{"compound": "SiC (polytype 4H, P63mc) with 3.8×10²⁰ cm⁻³ of Al impurities at 0.781% occupancy of the C sublattice", "system": "periodic array of neutral dopants, site beside 4 Si (quasi-cubic), at the undoped r2SCAN lattice, site symmetry 3m, no spin-orbit coupling", "method": "LAK on r²SCAN geometries", "remark": "not checked against measurements; another form is close in energy, and other methods may prefer it", "theoretical mean energy of the minority-spin in-gap impurity band above the valence band maximum [eV]": 1.27, "theoretical lower edge of the minority-spin impurity band in the gap relative to the VBM [eV]": 1.04, "theoretical top of the spin-down (minority) in-gap impurity band, referenced to the valence band top [eV]": 1.57, "occupied fraction of the minority-spin impurity band in the gap [%]": 67, "weight of the minority-spin in-gap impurity states on the Al site [%]": 21, "contribution of the atoms neighboring Al to the minority-spin in-gap impurity band [%]": 32}
{"compound": "2H-WSe2 (P63/mmc) with N on 1% of the Se sites (3.2×10²⁰ cm⁻³)", "system": "bulk layered crystal, periodic array of neutral dopants, at the undoped r2SCAN+rVV10 lattice, no spin-orbit coupling", "method": "TASK on r²SCAN+rVV10 geometries", "remark": "not checked against measurements; its carriers are neither clearly free nor bound; the valence band edge is ill-defined", "theoretical mean energy of the minority-spin in-gap impurity band above the valence band maximum [eV]": 0.14, "theoretical lower edge of the minority-spin impurity band in the gap relative to the VBM [eV]": 0.11, "theoretical top of the spin-down (minority) in-gap impurity band, referenced to the valence band top [eV]": 0.21, "occupied fraction of the minority-spin impurity band in the gap [%]": 10, "weight of the minority-spin in-gap impurity states on the N site [%]": 11, "contribution of the atoms neighboring N to the minority-spin in-gap impurity band [%]": 14}
{"compound": "4H-SiC (P63mc) with Be on 6.25% of the Si sites (3.0×10²¹ cm⁻³)", "system": "periodic array of neutral dopants, site beside 4 C (hexagonal), at the undoped r2SCAN lattice, site symmetry 3m, no spin-orbit coupling", "method": "TASK on r²SCAN geometries", "remark": "not checked against measurements; another form is close in energy, and other methods may prefer it; its carriers are neither clearly free nor bound; the valence band edge is ill-defined", "theoretical mean energy of the minority-spin in-gap impurity band above the valence band maximum [eV]": 0.26, "theoretical lower edge of the minority-spin impurity band in the gap relative to the VBM [eV]": -0.37, "theoretical top of the spin-down (minority) in-gap impurity band, referenced to the valence band top [eV]": 0.70, "occupied fraction of the minority-spin impurity band in the gap [%]": 6, "weight of the minority-spin in-gap impurity states on the Be site [%]": 9, "contribution of the atoms neighboring Be to the minority-spin in-gap impurity band [%]": 60}
{"compound": "germanium-doped AlP (F-43m) with a dopant concentration of 7.6×10²⁰ atoms/cm³ (3.12% of the phosphorus replaced)", "system": "periodic array of neutral dopants, at the undoped r2SCAN lattice, site symmetry -43m, no spin-orbit coupling", "method": "r²SCAN", "remark": "not checked against measurements; another form is close in energy, and other methods may prefer it; its carriers are neither clearly free nor bound; the valence band edge is ill-defined", "theoretical mean energy of the minority-spin in-gap impurity band above the valence band maximum [eV]": 0.22, "theoretical lower edge of the minority-spin impurity band in the gap relative to the VBM [eV]": -0.06, "theoretical top of the spin-down (minority) in-gap impurity band, referenced to the valence band top [eV]": 0.41, "occupied fraction of the minority-spin impurity band in the gap [%]": 67, "weight of the minority-spin in-gap impurity states on the Ge site [%]": 31, "contribution of the atoms neighboring Ge to the minority-spin in-gap impurity band [%]": 16}
{"compound": "carbon-doped AlAs (F-43m) with a dopant concentration of 3.4×10²⁰ atoms/cm³ (1.56% of the aluminum replaced)", "system": "periodic array of neutral dopants, at the undoped r2SCAN lattice, no spin-orbit coupling", "method": "r²SCAN", "remark": "not checked against measurements", "theoretical mean energy of the minority-spin in-gap impurity band above the valence band maximum [eV]": 1.36, "theoretical lower edge of the minority-spin impurity band in the gap relative to the VBM [eV]": 1.05, "theoretical top of the spin-down (minority) in-gap impurity band, referenced to the valence band top [eV]": 1.45, "occupied fraction of the minority-spin impurity band in the gap [%]": 17, "weight of the minority-spin in-gap impurity states on the C site [%]": 23, "contribution of the atoms neighboring C to the minority-spin in-gap impurity band [%]": 39}
{"compound": "Si (Fd-3m) with Zn on 1.56% of the Si sites (7.7×10²⁰ cm⁻³)", "system": "periodic array of neutral dopants, at the undoped r2SCAN lattice, no spin-orbit coupling", "method": "HSE06 on r²SCAN geometries", "remark": "not checked against measurements; its carriers are neither clearly free nor bound; the valence band edge is ill-defined", "theoretical mean energy of the minority-spin in-gap impurity band above the valence band maximum [eV]": 0.35, "theoretical lower edge of the minority-spin impurity band in the gap relative to the VBM [eV]": 0.09, "theoretical top of the spin-down (minority) in-gap impurity band, referenced to the valence band top [eV]": 0.55, "occupied fraction of the minority-spin impurity band in the gap [%]": 0.0, "weight of the minority-spin in-gap impurity states on the Zn site [%]": 15, "contribution of the atoms neighboring Zn to the minority-spin in-gap impurity band [%]": 29}